1. α-quartz SiO2 (P3221), Mg on Si's site next to N on O's site, charge +1, spin 1, about C1 symmetry, nucleus: O with 2 Si at 1.60 to 1.64 Å, 2.82 Å from the atom with the most spin: r²SCAN on HSE06 geometries (remark: in a test radical the isotropic part was over 25% off the all-electron value) ¹⁷O hyperfine coupling (A_xx + A_yy + A_zz)/3 -4.00 MHz, ¹⁷O dipolar hyperfine coupling T (A∥ = a_iso + 2T) -0.88 MHz
2. ordered Hf0.5Zr0.5O2 (Pc), antimony at the hafnium position (Sb_Hf), polar orthorhombic phase, Hf and Zr in alternate (001) planes, charge -2, spin 1/2, about C1 symmetry, nucleus: O with 1 Hf at 2.01 Å and 2 Zr at 2.08 to 2.17 Å, 2.17 Å from the atom with the most spin: PBEsol on HSE06 geometries (remark: this charge is never the stable one; a lower, rearranged state exists) ¹⁷O hyperfine coupling (A_xx + A_yy + A_zz)/3 -0.34 MHz, ¹⁷O dipolar hyperfine coupling T (A∥ = a_iso + 2T) -4.12 MHz, nuclear quadrupole coupling constant of ¹⁷O 0.52 MHz, site spin magnetisation (Voronoi-cell integration) 0.060 electrons
3. cubic Y2O3 (Ia-3), N on O's site, charge +2, spin 1/2, about C1 symmetry, nucleus: O with 1 N at 1.38 Å and 3 Y at 2.27 to 2.57 Å, 1.38 Å from the atom with the most spin: PBEsol on HSE06 geometries ¹⁷O hyperfine coupling (A_xx + A_yy + A_zz)/3 -10.3 MHz, ¹⁷O dipolar hyperfine coupling T (A∥ = a_iso + 2T) -42.6 MHz, nuclear quadrupole coupling constant of ¹⁷O -10.1 MHz, site spin magnetisation (Voronoi-cell integration) 0.254 electrons
4. monoclinic hafnium oxide (P21/c), interstitial iron atom (Fe_i), charge +3, spin 3/2, about Ci symmetry, nucleus: O with 1 Fe at 1.84 Å and 3 Hf at 2.17 to 2.23 Å, 1.84 Å from the atom with the most spin, mean of 2 alike: DD-PBE0 on HSE06 geometries ¹⁷O hyperfine coupling (A_xx + A_yy + A_zz)/3 -1.84 MHz, ¹⁷O dipolar hyperfine coupling T (A∥ = a_iso + 2T) 2.62 MHz, nuclear quadrupole coupling constant of ¹⁷O -4.03 MHz, site spin magnetisation (Voronoi-cell integration) 0.008 electrons
5. bixbyite indium oxide, fluorine–magnesium defect pair (F_O–Mg_In), charge +1, spin 1/2, on the In site with 6 O at a mean 2.18 Å, about C1 symmetry, nucleus: O with 2 In at 2.19 to 2.29 Å and 1 Mg at 2.22 Å, with the most spin: PBEsol on HSE06 geometries ¹⁷O hyperfine coupling (A_xx + A_yy + A_zz)/3 -21.4 MHz, ¹⁷O dipolar hyperfine coupling T (A∥ = a_iso + 2T) -76.5 MHz, nuclear quadrupole coupling constant of ¹⁷O -8.09 MHz, site spin magnetisation (Voronoi-cell integration) 0.525 electrons
6. Si2N2O (disilicon dinitride oxide) (Cmc21), oxygen on the nitrogen site (O_N), charge 0, spin 1/2, about C1 symmetry, nucleus: O with 2 Si at 1.62 Å, 3.48 Å from the atom with the most spin: PBEsol on HSE06 geometries (remark: this charge is never the stable one) ¹⁷O hyperfine coupling (A_xx + A_yy + A_zz)/3 -7.50 MHz, ¹⁷O dipolar hyperfine coupling T (A∥ = a_iso + 2T) -1.34 MHz, nuclear quadrupole coupling constant of ¹⁷O -5.14 MHz, site spin magnetisation (Voronoi-cell integration) 0.037 electrons
7. α-Al2O3 (R-3c), interstitial C, charge +3, spin 1/2, about C1 symmetry, nucleus: O with 4 Al at 1.85 to 2.01 Å, 2.49 Å from the atom with the most spin: PBEsol on HSE06 geometries (remark: a lower, rearranged state exists) ¹⁷O hyperfine coupling (A_xx + A_yy + A_zz)/3 -12.9 MHz, ¹⁷O dipolar hyperfine coupling T (A∥ = a_iso + 2T) -6.32 MHz, nuclear quadrupole coupling constant of ¹⁷O 2.20 MHz, site spin magnetisation (Voronoi-cell integration) 0.039 electrons
8. monoclinic zirconia, lanthanum at the zirconium position (La_Zr), charge +1, spin 1, about C1 symmetry, nucleus: O with 1 O at 2.11 Å and 4 Zr at 2.22 to 2.45 Å, 2.11 Å from the atom with the most spin: DD-PBE0 on HSE06 geometries (remark: a lower, rearranged state exists) ¹⁷O hyperfine coupling (A_xx + A_yy + A_zz)/3 -34.0 MHz, ¹⁷O dipolar hyperfine coupling T (A∥ = a_iso + 2T) -35.9 MHz, nuclear quadrupole coupling constant of ¹⁷O -7.09 MHz, site spin magnetisation (Voronoi-cell integration) 0.445 electrons